DFT results

| Formula | Symmetry | Theory | Magnetic moment [Bohr magnetons per atom] |
|---|---|---|---|
| tetragonal AgBaP | No. 109 | PBEsol | 0.00 |